Simulation summary

Formula & Space group & Case & Method & Remark & Result \\
\hline
4H-silicon carbide & No. 186 & vacancy–oxygen complex (v$_\text{C}$–O$_\text{C}$), hk configuration on C sites, total magnetic moment 0 μ_B for q = +2 and 1 μ_B for q = +1 & r2SCAN + one-dimensional multiphonon theory with HSE06 coupling & from an extrapolated curve; other routes probably dominate; such values missed their lab check badly, and real capture can be far faster & σ$_n$ (direct multiphonon, 300 K, q = +2) 1.5e-20 cm² \\
IGZO (InGaZnO$_4$) & No. 10 & vacancy–hafnium complex (v$_\text{Ga}$–Hf$_\text{In}$), cation-ordered structure, In site coordinated by 6 O, average distance 2.19 Å, total magnetic moment 2 μB for q = 0 and 1 μB for q = -1 & DD-r2SCAN + one-dimensional multiphonon theory with HSE06 coupling & one charge is never the lowest (negative U); from an extrapolated curve; depends on where the coupling is taken; such values missed their lab check badly, and real capture can be far faster & σ$_p$(T = 300 K) for direct multiphonon capture of a hole at a defect of charge -1 2.4e-15 cm² \\